First-principles data

Bi3Sb3F22 (P1) | HSE06 | magnetic moment 0.00 μB/atom
Hf11RuN16 (P2) | r2SCANh | largest atomic magnetic moment 1.06 μ_B | saturation magnetisation μ_0M_s 0.00 T